Simulation summary

## Sr3PtI3 (P21/m)
r²SCAN+rVV10 results
partial DOS of Sr 4d states at EF per eV and Sr atom: 0.45
partial DOS of Pt 5d states at EF per eV and Pt atom: 0.029
partial DOS of I 5p states at EF per eV and I atom: 0.053

## FeCr(PO4)2 (P2_1/m)
r²SCAN+U results
effective mass of holes in the b direction: 9.1 m_e
hole effective mass along a: 9.3 m_e

## C2H7NO2S (P2_1/c)
r²SCAN+rVV10 results
electron mass parallel to the c-axis: 0.68 m_e
me* (⊥ bc): 1.0 m_e
conduction-band effective mass along b: 1.1 m_e

## Zn2MnSiO4(OH)2 (P2_1/c)
r²SCAN+U results
stiffness coefficient c44: 44.6 GPa
stiffness coefficient c55: 32.7 GPa
stiffness coefficient c66: 37.4 GPa
stiffness coefficient c15: 13.5 GPa
stiffness coefficient c25: 9.2 GPa
stiffness coefficient c35: 6.3 GPa